Simulation summary

compound; space group; system; functional; remark; surface energy [J/m2]
YNiAl4Ge2; R-3m; (11-20) surface, 4.1 Å film; SevenNet-0 (machine-learned potential); -; 1.00
ScZrZn₂ intermetallic; P4/mmm; (110)-oriented surface, 4.6 Å slab; PET-OMAD-S (machine-learned potential); -; 1.60
In₂SbSe; P4/mmm; (110)-oriented surface, 8.9 Å slab; DFT (LDA); doubtful: it includes the strain energy of another functional's geometry; 0.40
PdNiCu₂ intermetallic; R3̄m; (112̄0)-oriented surface, 3.9 Å slab; SevenNet-l3i5 (machine-learned potential); -; 1.72
zinc bismuth fluoride (ZnBi₂F₈); C2/m; (010)-oriented surface, 7.3 Å slab; WC; doubtful: it includes the strain energy of another functional's geometry; 0.47
Pd3In2Sb; Cmcm; (110) surface, 12.2 Å film; hybrid DFT (HSE06); doubtful: it includes the strain energy of another functional's geometry; 0.89
Rh₂InSn intermetallic; I4/mmm; (100)-oriented surface, 8.7 Å slab; hybrid DFT (HSE06); doubtful: it includes the strain energy of another functional's geometry; 1.02
AuAl intermetallic; P6₃/mcm; (0001)-oriented surface, 9.5 Å slab; MACE-MPA-0 (machine-learned potential); -; 0.76
HfTiCu₃ intermetallic; P4/nmm; (100)-oriented surface, 7.9 Å slab; DFT (LDA); doubtful: it includes the strain energy of another functional's geometry; 2.69
Zr₅FePt₂ intermetallic; Pbam; (100)-oriented surface, 10.7 Å slab; DFT (r2SCAN); -; 1.53
Cs2SnCl6; P-3m1; (10-10) surface, 12.5 Å film; hybrid DFT (HSE06); -; 0.09
barium platinum arsenide (BaPt₂As₂); I4/mmm; (100)-oriented surface, 6.7 Å slab; MACE-MPA-0 (machine-learned potential); -; 0.65